DFT results

At the LDA level, CeReIn5 in P4/mmm shows a density of electronic states g(E) within roughly 0.2 eV on either side of the Fermi level of 1.134 states/eV per atom, a spin polarization ratio near the Fermi energy of 13.41 % and a largest atomic spin magnetic moment of 0.165 μB. According to r²SCAN, monoclinic In2Ga2N2AsSb in C2 has a density of electronic states g(E) within roughly 0.2 eV on either side of the Fermi level of 0.057 states/eV per atom. At the r²SCAN level, monoclinic ordered GaPSe1.5Te1.5 in P2/m shows a density of electronic states g(E) within roughly 0.2 eV on either side of the Fermi level of 0.261 states/eV per atom. According to PBEsol, Mn2CuSnS4 in I-42m has a density of electronic states g(E) within roughly 0.2 eV on either side of the Fermi level of 0.497 states/eV per atom and a largest atomic spin magnetic moment of 3.647 μB. According to v2-sregTM, B20 CrGe has a density of electronic states g(E) within roughly 0.2 eV on either side of the Fermi level of 0.841 states/eV per atom, a spin polarization ratio near the Fermi energy of 42.26 % and a largest atomic spin magnetic moment of 1.140 μB. At the mBEEF level, tetragonal TiNbN2 in P4/mmm ((001)-plane biaxial strain: -1.6%) shows a density of electronic states g(E) within roughly 0.2 eV on either side of the Fermi level of 0.441 states/eV per atom, a ⟨v_F⟩ of 8.011 10⁵ m/s and an average in-plane stress (tensile positive) of -11.72 GPa. At the AM05 level, rhombohedral PbHgSSe in R-3m shows a density of electronic states g(E) within roughly 0.2 eV on either side of the Fermi level of 0.096 states/eV per atom. At the optPBE-vdW level, Pt2NiAuAl6 in P3m1 shows a density of electronic states g(E) within roughly 0.2 eV on either side of the Fermi level of 0.198 states/eV per atom. At the MVS level, NiAs-type AuSn ((0001)-plane biaxial strain: -2%) shows a density of electronic states g(E) within roughly 0.2 eV on either side of the Fermi level of 0.332 states/eV per atom and a ⟨v_F⟩ of 11.90 10⁵ m/s. At the LDA level, BiTe in P63/mmc (remark: doubtful) shows a density of electronic states g(E) within roughly 0.2 eV on either side of the Fermi level of 0.787 states/eV per atom and an energy difference ΔE vs. the rock salt (B1) structure of 218.4 meV per atom. At the rMS-RPBEl level, Tl4RuO4 in C2/m shows a density of electronic states g(E) within roughly 0.2 eV on either side of the Fermi level of 0.257 states/eV per atom, a spin polarization ratio near the Fermi energy of 97.44 % and a largest atomic spin magnetic moment of 1.521 μB. At the mBEEF level, Fe3Sn2 in R-3m (at 1.5 GPa) shows a density of electronic states g(E) within roughly 0.2 eV on either side of the Fermi level of 0.422 states/eV per atom, a spin polarization ratio near the Fermi energy of -1.54 % and a largest atomic spin magnetic moment of 2.369 μB. In the lab, Fe3Sn2 (rhombohedral, R-3m) at ambient pressure shows an ordered moment of 2.02 μB (for Fe, 4.2 K). According to r²SCAN, orthorhombic Ta2FeIr3 in Cmmm (lattice fixed to that of V2FeIr3) has a density of electronic states g(E) within roughly 0.2 eV on either side of the Fermi level of 0.402 states/eV per atom, a Hill-averaged shear modulus G_H of 202.9 GPa, a polycrystalline Young's modulus (Hill) of 527.2 GPa, a Poisson's ratio (Hill) of 0.299, a longitudinal wave velocity of the polycrystalline aggregate of 5.894 km/s and an aggregate shear-wave velocity V_S of 3.156 km/s. According to rev-vdW-DF2, orthorhombic CuPbMg2O4 in Pmm2 has a density of electronic states g(E) within roughly 0.2 eV on either side of the Fermi level of 0.215 states/eV per atom, a spin polarization ratio near the Fermi energy of 28.03 % and a largest atomic spin magnetic moment of 0.321 μB. At the r²SCAN level, hexagonal Nb6CuAsP in P-6 ((0001)-plane biaxial strain: +2.4%, cell clamped out of plane) shows a density of electronic states g(E) within roughly 0.2 eV on either side of the Fermi level of 0.854 states/eV per atom, a strain energy per atom of 21.70 meV per atom and an average in-plane stress (tensile positive) of 8.352 GPa. According to r²SCAN, trigonal Cu2Al3 in P-3m1 (uniaxial [1-100] strain of +2.4%, laterally clamped) has a density of electronic states g(E) within roughly 0.2 eV on either side of the Fermi level of 0.235 states/eV per atom, a strain energy per atom of 5.102 meV per atom and an applied uniaxial stress (σ > 0 for tension) of 4.664 GPa.